Compound; Space group; Case; Functional; Remark; Result
TiSnSe₂Te₂; No. 10; neutral Sn on the Ti site, 24-atom cell; r²SCAN+D3(BJ); -; "mean outward NN displacement Δr around the defect 0.125 Å; greatest distance moved by any host atom 0.176 Å"
ZrNbMn₂; No. 225; (110) face, 4.4 Å film; PBEsol+DMFT; -; "largest long-lived d-shell local moment in the paramagnetic state 1.831 Bohr magnetons; max. d-shell μ_inst 2.656 Bohr magnetons; quasiparticle mass enhancement 3.157"
Y₆GaTe₅; No. 12; -; DFT (LDA); -; average DOS within approximately ±0.4 eV of the Fermi level 0.450 states/eV per atom
Sc6AlGaO2; Fmmm; -; hybrid DFT (HSE06); -; average volume per atom 17.0 A^3/atom
Ba₂SrAg₆; No. 162; neutral Ag vacancy, 27-atom cell; DFT (r2SCAN); -; average DOS within approximately ±0.4 eV of the Fermi level 0.413 states/eV per atom
Ca₅Ir₃O₁₂; No. 189; Ga at the Ca position (6-fold site), 1 in 10; DFT (r2SCAN); -; substitution energy 4.09 eV
Cd2Zn2Se3Te; C2; -; DFT-PBEsol; -; "Voigt–Reuss–Hill shear modulus 20.29 GPa; VRH Young's modulus 54.15 GPa; ν_VRH 0.335"
stannite Cu2MnSnSe4; I-42m; Pb substituting for Sn, 1 in 4; DFT (r2SCAN); -; "average DOS within approximately ±0.4 eV of the Fermi level 0.211 states/eV per atom; spin polarization near EF 36.59 %; total magnetic moment per cell 19.12 Bohr magnetons; maximum local spin moment 4.373 Bohr magnetons"
Sr₂CoPdN; No. 123; Ba at the Sr position, 1 in 12; DFT (LDA); doubtful: it includes the strain energy of another functional's geometry; substitution energy 0.33 eV
Mg₄AgGa₅; No. 123; (101) face, 11.9 Å film; BEEF-vdW; doubtful: it includes the strain energy of another functional's geometry; specific surface energy 0.76 J/m^2
TlHBr2; -; (100) film, about 7 Å thick (on the ordered crystal's own axes); DFT-PBEsol; -; IP 6.07 eV
InAl₆Sb₇; No. 160; Ga at the In position, 1 in 4; DFT (LDA); doubtful: it includes the strain energy of another functional's geometry; substitution energy -0.18 eV
Mg₃RhPd₂Ga₃; No. 189; neutral Rh on the Mg site, 27-atom cell; DFT (r2SCAN); doubtful: the cells may differ in a second way, such as a distortion that only some of them made, so their differences needn't come from the stated change; average DOS within approximately ±0.4 eV of the Fermi level 0.326 states/eV per atom
Au₂In₃; No. 194; (0001) face, 13.2 Å film; PET-OMAD-S (machine-learned potential); -; specific surface energy 0.64 J/m^2
CaMg₆VO₈; No. 123; -; hybrid DFT (HSE06); -; "calculated energy gap between occupied and unoccupied states 2.337 eV; maximum local spin moment 2.399 Bohr magnetons"
MgCoF₅; No. 15; neutral F vacancy (site 3 of 3), 28-atom cell; r²SCAN+rVV10; not the ground state; "calculated largest gap near EF 0.659 eV; calculated energy gap between occupied and unoccupied states 0.000 eV"
BaSrTl₂I₆; No. 146; neutral Ba on the Tl site (site 2 of 2), 30-atom cell, from the pure elements; hybrid DFT (HSE06); -; formation energy E_f -1.12 eV
WMo₃P₆As₂; No. 8; Te at the P position (site 2 of 6), 1 in 18; DFT (r2SCAN); -; substitution energy 2.50 eV
CoNi₂Sn₄; No. 12; (001) face, 15.0 Å film; hybrid DFT (HSE06); doubtful: it includes the strain energy of another functional's geometry; specific surface energy 0.88 J/m^2
Ta4Ti3VFe4; P2/m; -; DFT (r2SCAN); doubtful; "average DOS within approximately ±0.4 eV of the Fermi level 0.724 states/eV per atom; spin polarization near EF 30.60 %; Voigt–Reuss–Hill shear modulus 85.87 GPa; VRH Young's modulus 220.1 GPa; maximum local spin moment 1.991 Bohr magnetons; ΔH_mix relative to TaVFe (Imma) and TaTiFe (Imma) -13.25 meV/atom"
Zr8N2O; C2/m; (010) surface, 3.8 Å film; hybrid DFT (HSE06); -; average DOS within approximately ±0.2 eV of the Fermi level 0.590 states/eV per atom
RhAl3; P63/mmc; (0001) surface, 7.7 Å film; OFR2; -; specific surface energy 1.48 J/m^2
Zr₂Pt₁₂CuAg; No. 139; -; PET-OMAD-S (machine-learned potential); -; bulk modulus 228 GPa
Sc₂InS₄; No. 141; neutral S vacancy, 28-atom cell; DFT-PBEsol; -; average DOS within approximately ±0.4 eV of the Fermi level 0.377 states/eV per atom